The reaction HfCl4 → HfCl3* + Cl* at a full inhibitor layer of butyltrihydroxysilane (bound by Si(nBu)(OH)3 + OH* → SiC4H11O3* + H2O; 4.2 per nm²) on a-HfO2 (6.7 OH/nm²) (1.19 nm² periodic slab model) was studied in HSE06-D3(BJ)//r²SCAN+rVV10 (remark: not checked against measurements; one patch of a glass that a learned potential made; the reference layer relaxed to a lower form), where its reaction energy from the separated reactants to the adsorbed products equals -0.18 eV. Within optB88-vdW//r²SCAN+rVV10, the reaction [C6H6N]* + GaCl3 → Cl* + [C6H6N]GaCl2 at a full inhibitor layer of aniline (bound by aniline → C6H6N* + ½ H2; 4.5 per nm²) on bare TiN(100) (1.78 nm² cell) (remark: not checked against measurements) is found to have a reaction energy from the separated reactants to the adsorbed products of 0.19 eV and a reaction energy from the separated reactants to the separated products of 0.74 eV.